Calculated properties

Crystal	Symmetry	Case	Theory	Remark	Result
amorphous InZnO_x (In/Zn = 1/5)	-	Zn atom (bonded to 5 O; 3.92 Å from the defect) at an O vacancy holding two H (charge 0; as two H on metals; the missing O was bonded to 2 In and 2 Zn; nearest metals Zn at 1.9 Å, In at 2.2 Å, In at 2.5 Å, Zn at 2.7 Å and Zn at 3.6 Å)	HSE06 on r2SCAN geometries	such values missed their lab check; a learned potential made the glass	quadrupole coupling C_Q of ⁶⁷Zn 7.4 MHz
In2O3 (Ia-3) with Mo on 3.12% of the In sites (9.5×10²⁰ cm⁻³)	-	periodic array of neutral dopants, site beside 6 O, at the undoped r2SCAN lattice, site symmetry -3, no spin-orbit coupling	LAK on r2SCAN geometries	not checked against measurements; another form is close in energy, and other methods may prefer it; dopant states pin the Fermi level, so the carrier count is an estimate	shift of the valence band edge on doping (aligned at the host's cores) -0.024 eV; spectral weight kept by the valence band edge 92 %; share of the valence band edge on Mo 0.2 %; spin splitting of the valence band edge (minority minus majority) 0.013 eV; shift of the conduction band edge on doping (aligned at the host's cores) 0.058 eV; spectral weight kept by the conduction band edge 81 %
α-AlF3(01-12) at its fivefold site	-	reaction Al(tfac)2* + F* + Htfac(g) → Al(tfac)3* + HF(g) (tfac = trifluoroacetylacetonate) at a top Al atom (originally bonded to 5 F), 1.92 nm² cell	r2SCAN+rVV10	not checked against measurements; a state may be metastable; crowded by its periodic images	reaction energy of the ligand's uptake 1.43 eV
cleavage of a bond to Cl in SiCl2N(C(CH3)(NCH3))(CH3)* forming SiClN(C(CH3)(NCH3))(CH3)* and Cl* on CoSi2(110) terminated by a mixed Co/Si layer	-	-	optB88-vdW//rev-vdW-DF2	not checked against measurements	reaction energy (each species adsorbed separately) -0.05 eV
loss of CH3* from Al(CH3)* to leave Al* on the Rh(100) facet	-	-	RPBE//rev-vdW-DF2	-	activation barrier from the adsorbed reactant 0.97 eV
amorphous indium gallium zinc oxide with an atomic ratio of In:Ga:Zn = 3:2:1	-	O atom (bonded to 3 Ga at 1.83 to 1.88 Å), undefected host, quenched structure no. 8	LAK on r2SCAN geometries	such values missed their lab check; a learned potential made the glass	quadrupole coupling C_Q of ¹⁷O 5.26 MHz
InAs	#216	shear plane (111), shear direction [11-2], constant isotropic confining pressure 4 GPa, all other stresses relaxed, stress and strain zeroed after pressurization	DFT (r2SCAN)	-	volume change (at 21% shear strain) -1.5 %; volume change (at 24.5% shear strain) -2.0 %; volume change (at 28% shear strain) -2.7 %; volume change (at 31.5% shear strain) -3.4 %; volume change (at 35% shear strain) -4.3 %; volume change (at 38.5% shear strain) -5.3 %
otherwise H-covered Ge(001)-2×1	-	reaction Si2H6(g) → SiH3* + SiH3* (dissociative adsorption; SiH3 goes to the Ge atom and SiH3 to the Sn atom) at neighbouring atoms of two dimers in one row (bare Ge and bare Sn), 2.56 nm² cell	transition-state theory on r2SCAN+rVV10	this method missed its lab check on barriers; a lower path may exist	log10 of the rate of crossing the barrier in s⁻¹ (from the gas at 1 Torr, per free site, 300 °C) 0.1; log10 of the rate of crossing the barrier in s⁻¹ (from the gas at 1 Torr, per free site, 400 °C) 0.3; log10 of the rate of crossing the barrier in s⁻¹ (from the gas at 1 Torr, per free site, 500 °C) 0.4; log10 of the rate constant of crossing the barrier in s⁻¹ (from the adsorbed state, 300 °C) 6.9; log10 of the rate constant of crossing the barrier in s⁻¹ (from the adsorbed state, 400 °C) 7.6; log10 of the rate constant of crossing the barrier in s⁻¹ (from the adsorbed state, 500 °C) 8.1
a-GeSe	-	one H2O molecule, in the limiting constriction of one cell, whose centre lies 1.98 Å from the nearest atom of the undistorted network, shortest contact 2.06 Å for H···Se	transition-state theory on r2SCAN+rVV10	not checked against measurements; a learned potential made the glass; a lower path may be missing; uncertain by an order of magnitude or more; a real film may be far more permeable	log10 of the permeability in mol/(m s Pa) (that cell's, dilute gas, 200 °C) -22.5; log10 of the permeability in mol/(m s Pa) (that cell's, dilute gas, 400 °C) -20.4
polar o-phase (Pca21) Hf0.5Zr0.5O2 (001) layer between two grounded Si-terminated CoSi2 (001) contacts	-	monodomain ordered-alloy film 16 cation layers thick, fluorite-type CoSi2 strained into registry with it, atomically sharp interfaces, cubic fluorite taken as zero polarization	PBEsol with a finer k-mesh on r2SCAN+rVV10 geometries	the same calculation in r2SCAN+rVV10 missed its lab check; the electrode is strained by up to 5.1%; includes any change in the interface's bonding	change in the electron barrier on polarization switching (pointing away from the electrode minus toward it) -0.01 eV
ScF3(100) (5-fold-coordinated site)	-	reaction Sc* + 3 F* + H2O(g) → Sc vacancy + ScF2(OH)(g) + HF(g) at a top Sc atom (originally bonded to 5 F), cell area 1.62 nm²	HSE06-D3(BJ)//r2SCAN+rVV10	r2SCAN+rVV10 missed its lab check on which materials etch; includes a rearrangement of the surface; the vacancy's form may be peculiar to r2SCAN+rVV10	overall reaction energy per atom removed 6.40 eV
Pt(CH2CHCH2)2 adsorbed on Si-terminated PtSi(011) (axes b < a < c) precovered with 3.8 CH3 per nm²	-	A = 1.58 nm²	optB88-vdW//rev-vdW-DF2	the same calculation in rev-vdW-DF2 missed its lab check on clean surfaces; the layer rearranges into a higher form than its reference, and a lower one may exist	adsorption energy (negative if bound) -2.35 eV; change in adsorption energy from the clean surface (positive if weaker) 1.59 eV
amorphous InZnO_x (In/Zn = 2/1)	-	O atom (bonded to 1 In and 3 Zn; 3.95 Å from the defect) at interstitial H (charge +1; as a hydroxyl; nearest metals Zn at 2.4 Å, In at 2.8 Å, In at 2.8 Å, In at 2.9 Å and In at 3.2 Å)	HSE06 on r2SCAN geometries	such values missed their lab check; a learned potential made the glass	quadrupole coupling C_Q of ¹⁷O -1.61 MHz
S-substitutional Sb in freestanding ML GaS	-	-	rev-vdW-DF2	a lower bound, as the guest's own compounds aren't counted; not checked against measurements	formation energy when neutral (Ga-rich, with Sb from solid Sb) 1.37 eV; formation energy when neutral (S-rich, with Sb from solid Sb) 2.65 eV
alpha-quartz SiO2	#154	Cu at an interstitial site neighboring a Sn substitutional on Si, charge +2, spin 1/2, about C1 symmetry, nucleus: Si with 4 O at 1.57 to 1.68 Å, 2.75 Å from the atom with the most spin	DD-PBE0 on HSE06 geometries	the isotropic part lacks core polarization	isotropic ²⁹Si hyperfine coupling a 2.73 MHz; axial ²⁹Si hyperfine coupling b (A∥ = a + 2b) -0.58 MHz
Janus monolayer SiGeSe2 of SnS type with Si–Se in the top sublayer and Ge–Se in the bottom sublayer	-	uniform polarization reversal at fixed lattice	r2SCAN+rVV10	not checked against measurements; the gap closes away from the polar form, so it's sensitive to the k-mesh	switching barrier 686.65 meV per 4-atom cell
Ruddlesden-Popper Sr4Ti3O10 with Ti-site Sn substitution (x = 2/2 per formula unit)	-	lowest-energy configuration found, zero stress, SG P21/c, ideal RP-cell axes a ≤ b	DFT-PBEsol	the same calculation in r2SCAN+rVV10 missed its lab check; the Ruddlesden-Popper cell can't hold tilts that may lower it; functionals give different space groups	soft-mode frequency along a 74 cm-1; soft-mode frequency along b 74 cm-1; soft-mode frequency along c 180 cm-1; soft-mode share of the ionic permittivity along a 0.14; soft-mode share of the ionic permittivity along b 0.14; soft-mode share of the ionic permittivity along c 0.12
Cu(P(CH3)3)Cp adsorbed on Al-terminated θ-CuAl2(001) precovered with 6.0 C2H5 per nm²	-	A = 1.83 nm²	r2SCAN+rVV10//rev-vdW-DF2	the same calculation in rev-vdW-DF2 missed its lab check on clean surfaces; the search may have missed a lower arrangement of the layer	formation energy (against Cu(P(CH3)3)Cp(g)) -0.59 eV
amorphous indium gallium zinc oxide with an atomic ratio of In:Ga:Zn = 4:1:1	-	O atom (bonded to 4 In; 3.60 Å from the defect) at an O vacancy (charge 0; the missing O was bonded to 4 In; nearest metals In at 1.9 Å, In at 2.2 Å, In at 2.3 Å, In at 2.7 Å and In at 3.9 Å)	DFT (r2SCAN)	such values missed their lab check; a learned potential made the glass	quadrupole coupling C_Q of ¹⁷O -3.11 MHz; field-gradient asymmetry η 0.69
hydroxylated monoclinic HfO2(001) surface (7.6 bridging OH/nm²)	-	C atom (in C11H24N3Zr; bonded to H and 2 C; one of 4 alike) of reacted ZrCp(NMe2)3 (turned into C11H24N3Zr (with H from the slab, on Hf and O)), coverage = 0.95/nm2	PBEsol ΔSCF on r2SCAN+rVV10 geometries	not checked against measurements; other products may be lower	core-level C 1s binding-energy shift (relative to C bonded to H, 2 C and Zr in gaseous ZrCp(NMe2)3) -1.26 eV
4H-SiC	#186	F at an interstitial site neighboring a missing Si atom, h configuration on the Si sublattice, M(q = +1) = 0 μ_B, M(q = 0) = 1 μ_B	HISS	the same atoms are lower as another defect; the spin is unsure; such values missed their lab check	relaxation energy (charge +1, from the geometry of charge 0) 0.45 eV; Huang Rhys factor (charge +1, from the geometry of charge 0) 9.1; effective phonon energy (charge +1, along the +1/0 configuration coordinate) 43 meV; relaxation energy (charge 0, from the geometry of charge +1) 0.51 eV; Huang Rhys factor (charge 0, from the geometry of charge +1) 10; effective phonon energy (charge 0, along the +1/0 configuration coordinate) 43 meV
hydroxylated α-Al2O3(0001), with 15.3 bridging OH per nm²	-	band of the Hf-O stretch of O bonded to two Al and Hf (mixed with the Al-O stretch of O bonded to two Al and Hf; one mode per cell) at the reacting site after the step O-H* + HfCl4 → O-HfCl3* + HCl, 1.4 nm² cell	DFT-PBEsol	such values missed their lab check in r2SCAN+rVV10; the product may have lower forms	harmonic wavenumber 740 cm-1
amorphous indium gallium zinc oxide with an atomic ratio of In:Ga:Zn = 1:1:4	-	O atom (bonded to 4 Zn at 1.93 to 2.01 Å), undefected host, quenched structure no. 5	r2SCAN with semicore states	such values missed their lab check; a learned potential made the glass	quadrupole coupling C_Q of ¹⁷O 2.82 MHz
Te-doped AlP (F-43m, 3.8×10²⁰ cm⁻³, 1.56% of P sites substituted)	-	periodically doped with neutral impurities, r2SCAN cell parameters from before doping, excluding SOC	DFT (r2SCAN)	the same calculation in HSE06 missed its lab check	theoretical change in the band gap (undoped host with as many electrons in jellium) -0.005 eV; optical effective mass (undoped host with as many electrons in jellium) 0.386 m_e; unscreened plasma energy (undoped host with as many electrons in jellium) 1.16 eV
amorphous In-Ga-Zn oxide (In:Ga:Zn = 2:1:3)	-	O atom (bonded to 1 In and 3 Zn at 1.96 to 2.30 Å), defect-free, quenched sample 4	r2SCAN with semicore states	such values missed their lab check; a learned potential made the glass	quadrupole coupling C_Q of ¹⁷O 3.07 MHz
reaction Al(C2H5)2(acac)* → Al(C2H5)(acac)* + C2H5* on Al-terminated Ni2Al3(10-11)	-	acac: acetylacetonate	harmonic transition-state theory on rev-vdW-DF2	this method missed its lab check on barriers	log10 of the forward rate constant in s⁻¹ (200 °C) 8.6; log10 of the forward rate constant in s⁻¹ (300 °C) 9.1; log10 of the forward rate constant in s⁻¹ (400 °C) 9.5; log10 of the backward rate constant in s⁻¹ (300 °C, per site at unit coverages) 5.0; log10 of the reaction probability per collision from the gas (300 °C) 0.0
wurtzite (B4) ZnO with a bare (10-10) surface	-	N atom (in C9H17N2Zr; bonded to 2 C and Zr, and to Zn of the surface; one of 2 alike) of the adsorbed product of the step ZrCp(NMe2)3 → Zr(C5H5)(NMe2)2* + NMe2*, coverage = 0.75/nm2	r2SCAN+rVV10	the product may have lower forms	bond length N-C 1.47 Å; bond length N-Zr 2.30 Å; bond length N-Zn (to the surface) 2.02 Å; height above the adsorbate-free surface's top heavy atom 2.0 Å
beta-Ga2O3	-	C substitutional on O neighboring a Be substitutional on Ga, charge +1, at a 4-fold site of Ga, 4-fold site of Ga and a 3-fold site of O, C1 symmetry, local vibrational mode: the 2nd highest of 3, shared by the defect's Be and C	PBEsol at r2SCAN's lattice	its lab check passed, but had no case like this	harmonic wavenumber 1064 cm-1
Al	#225	random substitution of aluminum by tantalum, c = 12.0/100 per lattice site, no phonons, direction-averaged	PBEsol + Kubo-Greenwood	-	residual resistivity 72.7 μΩ cm; residual resistivity per defect concentration 6.0 μΩ cm per % of sites
gaseous Zr(CH2Ph)Cl3	-	name: (benzyl)trichlorozirconium	G0W0@ωB97X-D3(BJ)//ωB97X-D3(BJ)	not checked against measurements	binding energy of occupied level 19 (counted from the highest, with levels of like energy grouped) 19.6 eV; binding energy of occupied level 20 (counted from the highest, with levels of like energy grouped) 20.4 eV; binding energy of occupied level 21 (counted from the highest, with levels of like energy grouped) 21.9 eV; binding energy of occupied level 22 (counted from the highest, with levels of like energy grouped) 23.6 eV; binding energy of occupied level 23 (counted from the highest, with levels of like energy grouped) 24.1 eV; binding energy of occupied level 24 (counted from the highest, with levels of like energy grouped) 24.3 eV
a-Si:H supercell of composition H12Si108 (hydrogen atomic fraction 10%)	-	reaction Si-H + H2S → Si-SH + H2 of one molecule with one Si-H bond, at one 1.5 Å bond picked for a low transition state, with the attacked Si bonded to 1 H and 3 Si, and the leaving H to 1 Si, in the product	r2SCAN+rVV10	a learned potential made the glass	Bader charge of the attacked Si 0.45 e; Bader charge of the molecule's S -0.63 e
a bilayer of GaSe-type GaInS2 (S-Ga-In-S from the bottom) on GaSe midway between AbbA BaaB and AbbA CbbC stacking	-	sites lettered from the bottom, anions in capitals, strained to a common lattice	rev-vdW-DF2	not checked against measurements; sensitive to the choice of valence shells	energy relative to AbbA BaaB stacking 13.13 meV per unit cell; interlayer spacing between the facing atomic planes 3.258 Å